Simulation summary

- S1 Se7 W4 [#156]: GFN1-xTB (tight binding) theoretical smallest direct gap 1.380 eV
- Ga1 N4 Sc2 Y1 [#10]: PBEsol density 5.413 g/cm³, mean distance to the nearest neighbour 2.215 Å, lattice constant a 5.552 Å, lattice constant b 3.198 Å, lattice constant c 5.634 Å, β of the conventional cell 110.9 °
- Ni1 Ru1 [#166], +2% equibiaxial strain in (0001), other strain components zero: PBE mean distance to the nearest neighbour 2.608 Å, shortest distance from Ru to its first shell of neighbours 2.608 Å, longest distance from Ru to its first shell of neighbours 2.672 Å
- Ge1 O4 Si1 [#44]: r2SCAN lattice constant a 5.414 Å, lattice constant b 8.881 Å, lattice constant c 9.362 Å, density 2.430 g/cm³, mean distance to the nearest neighbour 1.634 Å, shortest distance from O to its first shell of neighbours 1.601 Å
- Nb1 O6 Pb2 Ti1 [#25]: LDA density of states within about 0.2 eV of the Fermi level 0.244 states/eV per atom
- Al1 Ga1 Mn4 P4 [#12]: SevenNet-0 (machine-learned potential) (remark: doubtful: it relaxed to a cell whose proportions differ from the given one's by over 8%) bulk modulus 239 GPa
- elemental tantalum [#229], uniaxially strained by +0.8% along [110]: r2SCAN density of states within about 0.2 eV of the Fermi level 1.262 states/eV per atom, mean Fermi velocity 6.136 10⁵ m/s, energy relative to the unstrained cell 0.689 meV/atom, uniaxial stress, positive in tension 1.523 GPa
- Ga4 S1 Se3 [#156]: rev-vdW-DF2 hole mass (harmonic mean over directions) 0.233 m_e